Compound & Space group & Functional & Volume [A^3/atom] \\
\hline
Br5 Cl1 Os1 Rb2 & I4mm & r²SCAN+rVV10 & 30.3 \\